Simulation summary

compound & symmetry & case & functional & remark & result \\
\hline
Ba2Mn2Bi2O & P63/mmc & - & r2SCAN+rVV10 & - & closest Mn–O contact distance 1.95 Å; closest Ba–O contact distance 2.76 Å; closest Mn–Bi contact distance 2.87 Å; closest Ba–Bi contact distance 3.58 Å \\
Sr2BiSbO6 & C2/m & electrons & HSE06 + spin-orbit coupling & - & 300 K Seebeck coefficient when doped to 1e+18 carriers per cubic centimeter -424 μV/K; 300 K Seebeck coefficient when doped to 1e+19 carriers per cubic centimeter -237 μV/K; 300 K Seebeck coefficient when doped to 1e+20 carriers per cubic centimeter -101 μV/K; 300 K Seebeck coefficient when doped to 1e+21 carriers per cubic centimeter -48 μV/K \\
AgRuTeO6 & P-31c & - & r2SCAN & - & ⟨ωph⟩ 360 cm⁻¹; Debye temp. (from avg. phonon frequency) 690 K; largest phonon band gap 85 cm⁻¹; zero-point energy (ZPE) 66.9 meV atom⁻¹; heat capacity per unit mass at constant volume and 298 K 0.392 J g⁻¹ K⁻¹ \\
Li(NH3)I & Cmc21 & - & r2SCAN+rVV10 & - & phonon cutoff frequency 3530 cm⁻¹; highest long-wavelength LO phonon frequency ωLO 3530 cm⁻¹; ⟨ωph⟩ 973 cm⁻¹; Debye temp. (from avg. phonon frequency) 1867 K; largest phonon band gap 1740 cm⁻¹; zero-point energy (ZPE) 181.0 meV atom⁻¹ \\
CaSc2Te4 & P2/m & p-type transport & r2SCAN + spin-orbit coupling & The undoped crystal's own electrons and holes change the coefficient by 10 μV/K or more up to 10¹⁸ per cm³ at 300 K, up to 10¹⁹ at 600 K and up to 10²⁰ at 900 K, and the second set's often at heavier doping and lower temperature too. Those values hang on the gap, and on giving electrons and holes the same relaxation time. r2SCAN usually makes a gap too narrow. HSE06 gives these bands a gap of 0.54 eV & maximum power factor per unit relaxation time (PF/τ) for Seebeck magnitudes ≥ 100 μV/K at room temperature 2.4 ×10¹⁰ W/(m K² s); maximum power factor per unit relaxation time (PF/τ) for Seebeck magnitudes ≥ 100 μV/K at 600 K 10 ×10¹⁰ W/(m K² s) \\
Sr2Fe2OS2F2 & I4/mmm & - & r2SCAN & - & phonon cutoff frequency 528 cm⁻¹; ⟨ωph⟩ 210 cm⁻¹; Debye temp. (from avg. phonon frequency) 404 K; largest phonon band gap 57 cm⁻¹; zero-point energy (ZPE) 39.1 meV atom⁻¹; heat capacity per unit mass at constant volume and 298 K 0.501 J g⁻¹ K⁻¹ \\
Sr3AgSbO6 & R-3c & electrons in the conduction band & HSE06 + spin-orbit coupling & - & 300 K Seebeck coefficient when doped to 1e+18 carriers per cubic centimeter -368 μV/K; 300 K Seebeck coefficient when doped to 1e+19 carriers per cubic centimeter -181 μV/K; 300 K Seebeck coefficient when doped to 1e+20 carriers per cubic centimeter -53 μV/K \\
Ag2Sc2HfS6 & P-31m & - & HSE06 + spin-orbit coupling & - & intrinsic a-axis conductivity normalised by the relaxation time τ at 900 K 0.00017 ×10¹⁸ per Ω m s; c-axis electrical conductivity per relaxation time σ/τ of the undoped material at 900 K 0.00018 ×10¹⁸ per Ω m s \\